r2SCAN predicts that Fe2AlSi2 (P-3m1) has a min. optical phonon freq. at Γ (imag. as negative) of 164.9 cm-1.
PBEsol predicts that AgNi5 (Pmmm) (remark: without LO-TO splitting) has a highest Γ-point phonon frequency of 282 cm-1.
r2SCAN gives ordered Ca0.25Sr0.75S (P4/mmm, No. 123) a ρ_calc of 3.373 g/cm3, an average distance from each atom to its closest neighbor of 2.933 Å, an a-axis length of 4.222 Å, a cell length c of 11.91 Å and an average distance from the Ca site to its 6 nearest neighbors of 2.956 Å.
PBEsol gives Cd2Zn5S7 (cadmium zinc sulfide) (R3m, No. 160) a θ_D from elastic constants of 302.3 K.